Simulation summary

dmbd adsorbed on Ru(10-15), dmbd: 2,3-dimethylbutadiene
functional: r2SCAN+rVV10//rev-vdW-DF2
remark: the same calculation in rev-vdW-DF2 missed its lab check on binding energies
Gibbs free energy change on adsorption (harmonic) at 200 °C and 10 Pa: -2.25 eV
Gibbs free energy change on adsorption (harmonic) at 300 °C and 10 Pa: -1.97 eV
Gibbs free energy change on adsorption (harmonic) at 400 °C and 10 Pa: -1.69 eV

methyl-terminated amorphous SiO2 with residual OH (2.8 Si-CH3 and 1.4 OH per nm²), a model of SiOCH, reaction [C2H3O2]* + Ru(cymene)(chd) → [C2H3O2]Ru(cymene)* + chd (Ru(cymene)(chd) = (1,3-cyclohexadiene)(p-cymene)ruthenium) at a full inhibitor layer of acetic acid (bound by AcOH + OH* → C2H3O2* + H2O; 0.7 per nm²), surface cell area 1.45 nm²
functional: HSE06-D3(BJ)//r2SCAN+rVV10
remark: not checked against measurements; from a constrained structure, not a true saddle; one patch of a glass that a learned potential made; the constraint may raise the top; the slab may have a lower form; the true top may be higher
transition-state level, with the zero of energy at the separated reactants: 2.50 eV
activation barrier from the adsorbed state: 3.38 eV

the gas-phase abstraction MoI4 + H → MoI3 + HI
functional: transition-state theory with Eckart tunneling on ωB97M-V//ωB97X-D3(BJ)
remark: not checked against measurements; in ωB97M-V at 300 °C it's limited by collisions, so only an upper bound; a lower saddle may exist; overstated, as the saddle lies below the reactants
log10 of the high-pressure-limit rate constant (cm³ molecule⁻¹ s⁻¹) at 100 °C: -8.7
log10 of the high-pressure-limit rate constant (cm³ molecule⁻¹ s⁻¹) at 200 °C: -8.6
log10 of the high-pressure-limit rate constant (cm³ molecule⁻¹ s⁻¹) at 300 °C: -8.6
log10 of the high-pressure-limit rate constant (cm³ molecule⁻¹ s⁻¹) at 400 °C: -8.5

SiCl on CoSi2(111) with Si termination and an O precoverage of 10.8 per nm², supercell area of 1.12 nm²
functional: rev-vdW-DF2
remark: the surface itself rearranges; the layer rearranges into a lower form than its reference; an adsorbed state may be short-lived; the layer has a lower arrangement that the search missed; may include a further rebuilding of the surface
shortest bond between an Si atom of the adsorbate and an Si atom of the surface: 2.27 angstrom
minimum adsorbate–surface Si–Co distance: 2.47 angstrom
d(Si–Cl) in the adsorbate: 2.08 angstrom

vapor-phase conversion of NbI5 and SiH2Cl2 into NbClI4 and SiH2ClI by exchange of ligands
functional: transition-state theory with Eckart tunneling on PW6B95-D3(BJ)//ωB97X-D3(BJ)
remark: not checked against measurements
log10 of the high-pressure-limit rate constant (cm³ molecule⁻¹ s⁻¹) at 100 °C: -24.1
log10 of the high-pressure-limit rate constant (cm³ molecule⁻¹ s⁻¹) at 200 °C: -22.3
log10 of the high-pressure-limit rate constant (cm³ molecule⁻¹ s⁻¹) at 300 °C: -21.0
log10 of the high-pressure-limit rate constant (cm³ molecule⁻¹ s⁻¹) at 400 °C: -20.2

amorphous form of InGaZnO4, In atom (with a share of the trapped electrons; neighbours O at 2.19, 2.21, 2.27 and 2.40 Å; nearest metal Zn at 3.09 Å; 2.66 Å from the defect) at interstitial H (charge -1; as a hydroxyl; nearest metals Ga at 2.3 Å, Ga at 2.4 Å, Zn at 2.4 Å, In at 2.6 Å and Zn at 2.7 Å)
functional: LAK on r2SCAN geometries
remark: such values missed their lab check, which had only other elements; a learned potential made the glass; it may ionize in a larger cell; metals trap two of the electrons, and in HSE06 such forms are almost never as stable as charge +1; includes a lasting rearrangement of the glass
nuclear quadrupole interaction constant C_Q(¹¹⁵In): 137 MHz
EFG asymmetry parameter η: 0.46

Mo (Im-3m), Ga on Mo's site at the 1/2⟨111⟩ screw dislocation, Burgers vector 1/2⟨111⟩, line along ⟨111⟩, one defect per 8.1 Å of line
functional: RPBE on PBEsol geometries
remark: the same calculation in r2SCAN missed its lab check in other metals
defect–dislocation binding energy, positive for attraction: 0.54 eV

an isolated pair of neutral Mg and Br atoms, lowest electronic state found, head-on collision, by centre-of-mass energy
functional: scalar-relativistic Hartree-Fock
remark: not checked against measurements
classical turning point at 3000 eV: 0.3123 angstrom

Ta segregated at the Σ3 (112)[1-10] symmetric tilt grain boundary in fcc Rh, one impurity atom per 0.71 nm²
functional: DFT (r2SCAN)
remark: only its sign was checked against measurements
Rice-Wang change in cleavage work per impurity atom (negative when embrittling), impurity at its minimum-energy site on either cleaved surface: -0.38 eV
change in ideal work of separation per area, solute in its most stable free-surface site on either side: -0.09 J m-2

AlH3(N(CH3)3) adsorbed on Al-terminated θ-CuAl2(001)
functional: detailed balance with unit sticking on r2SCAN+rVV10//rev-vdW-DF2
remark: the same calculation in rev-vdW-DF2 missed its lab check on binding energies
log10 of the desorption rate constant in s⁻¹ at 200 °C: -2.8
log10 of the desorption rate constant in s⁻¹ at 300 °C: 0.8
log10 of the desorption rate constant in s⁻¹ at 400 °C: 3.3

H_O substitution in the Ti3AlC(001)/amorphous HfO2/Ti3AlC(001) sandwich, 1.8 Å from the outermost electrode layer at interface 1, site with 1 Al + 2 Hf nearest neighbours, areal density 7.2×10¹³ cm⁻²
functional: DFT (PBEsol)
remark: one site in one model; not checked against measurements
formation energy with E_F at the electrode Fermi level, relative to H2 and O2 molecules: 4.99 eV

diamond (carbon), substitutional F impurity (F_C), charge -2, spin 1/2, about Cs symmetry, nucleus: C with 4 C at 1.46 to 1.55 Å, 1.46 Å from the atom with the most spin
functional: hybrid DFT (HSE06)
smallest-magnitude principal value of the ¹³C hyperfine tensor: -24.1 MHz
principal ¹³C hyperfine coupling constant of intermediate magnitude: -26.9 MHz
largest-magnitude principal value of the ¹³C hyperfine tensor: -27.5 MHz
core polarisation term of the ¹³C isotropic HFCC: 3.42 MHz